Computed values

crystal & space group & system & method & remark & result \\
\hline
ZnBe$_3$Te$_4$ & P$\bar{4}$3m & substitutional In on the Be site & the study of a defect in HSE06 (with r2SCAN's lattice and size correction) & - & defect's donor level by HSE06, below the conduction-band bottom 0.58 eV; defect's acceptor level by HSE06, above the valence-band top 2.17 eV; defect's deepest level by HSE06, from the nearer band edge 0.58 eV \\
InTa3O9 & P21/m & Mn on In's site & the study of a defect in HSE06 (with r2SCAN's lattice and size correction) & - & defect's donor level by HSE06, below the conduction-band bottom 3.44 eV; defect's acceptor level by HSE06, above the valence-band top 1.56 eV; defect's deepest level by HSE06, from the nearer band edge 1.56 eV \\
SnPOF$_7$ & Pbca & substitutional Bi on the Sn site & the study of a defect in HSE06 (with r2SCAN+rVV10's lattice and size correction) & - & defect's donor level by HSE06, below the conduction-band bottom 5.06 eV; defect's acceptor level by HSE06, above the valence-band top 2.89 eV; defect's deepest level by HSE06, from the nearer band edge 2.89 eV \\
Sr$_5$W$_3$O$_{14}$ & Aea2 & substitutional La on the Sr site & the study of a defect in HSE06 (with r2SCAN's lattice and size correction) & - & defect's donor level by HSE06, below the conduction-band bottom 0.63 eV; defect's deepest level by HSE06, from the nearer band edge 0.63 eV \\
In$_2$S$_3$ & I4$_1$/amd & substitutional Ru on the In site & the study of a defect in HSE06 (with r2SCAN's lattice and size correction) & - & defect's donor level by HSE06, below the conduction-band bottom 1.43 eV; defect's acceptor level by HSE06, above the valence-band top 1.27 eV; defect's deepest level by HSE06, from the nearer band edge 0.60 eV \\
GeO & P212121 & interstitial Ni & the study of a defect in HSE06 (with r2SCAN's lattice and size correction) & - & defect's donor level by HSE06, below the conduction-band bottom 0.66 eV; defect's deepest level by HSE06, from the nearer band edge 0.66 eV \\
ordered Mg$_{0.25}$Cd$_{0.75}$Te & P$\bar{4}$3m & H interstitial defect & the study of a defect in HSE06 (with r2SCAN+rVV10's lattice and size correction) & - & defect's donor level by HSE06, below the conduction-band bottom 0.70 eV; defect's acceptor level by HSE06, above the valence-band top 1.30 eV; defect's deepest level by HSE06, from the nearer band edge 0.70 eV; formation energy of interstitial H⁺ at the valence-band top, from H2 gas, by HSE06 0.99 eV \\
SrGa$_2$O$_4$ & P2$_1$/c & substitutional Mn on the Ga site & the study of a defect in HSE06 (with r2SCAN's lattice and size correction) & - & defect's donor level by HSE06, below the conduction-band bottom 3.12 eV; defect's acceptor level by HSE06, above the valence-band top 3.53 eV; defect's deepest level by HSE06, from the nearer band edge 1.87 eV \\
Lu$_3$Ga$_5$O$_{12}$ garnet & - & substitutional Nb on the Lu site & the study of a defect in HSE06 (with r2SCAN's lattice and size correction) & - & defect's donor level by HSE06, below the conduction-band bottom 1.48 eV; defect's deepest level by HSE06, from the nearer band edge 2.61 eV \\
OII-HfO$_2$ & - & substitutional Ta on the Hf site & the study of a defect in HSE06 (with r2SCAN's lattice and size correction) & - & defect's donor level by HSE06, below the conduction-band bottom 0.60 eV; defect's acceptor level by HSE06, above the valence-band top 4.78 eV; defect's deepest level by HSE06, from the nearer band edge 0.60 eV \\
BeGeAsP & Cc & substitutional Se on the P site & a hydrogen-like model (on r2SCAN's band mass) & a hydrogen-like estimate & defect's donor level by HSE06, below the conduction-band bottom 0.04 eV; defect's deepest level by HSE06, from the nearer band edge 0.04 eV \\
zinc-blende MgSe & - & substitutional Cr on the Mg site & the study of a defect in HSE06 (with r2SCAN+rVV10's lattice and size correction) & - & defect's donor level by HSE06, below the conduction-band bottom 2.66 eV; defect's acceptor level by HSE06, above the valence-band top 2.95 eV; defect's deepest level by HSE06, from the nearer band edge 1.00 eV \\
MgZn$_2$Se$_3$ & Cc & substitutional Sn on the Zn site & the study of a defect in HSE06 (with r2SCAN's lattice and size correction) & - & defect's donor level by HSE06, below the conduction-band bottom 1.13 eV; defect's deepest level by HSE06, from the nearer band edge 1.33 eV \\
Sr$_2$SBr$_2$ & P$\bar{3}$m1 & substitutional Ta on the Sr site & the study of a defect in HSE06 (with r2SCAN+rVV10's lattice and size correction) & - & defect's donor level by HSE06, below the conduction-band bottom 1.66 eV; defect's deepest level by HSE06, from the nearer band edge 2.08 eV \\
calcium ferrite-type SrIn$_2$O$_4$ & - & substitutional vanadium on the Sr site & the study of a defect in HSE06 (with r2SCAN's lattice and size correction) & - & defect's donor level by HSE06, below the conduction-band bottom 0.57 eV; defect's deepest level by HSE06, from the nearer band edge 1.60 eV \\
Bi2MgO4 & C2/m & Mn on Bi's site & the study of a defect in HSE06 (with r2SCAN's lattice and size correction) & - & defect's donor level by HSE06, below the conduction-band bottom 1.88 eV; defect's acceptor level by HSE06, above the valence-band top 2.10 eV; defect's deepest level by HSE06, from the nearer band edge 1.43 eV \\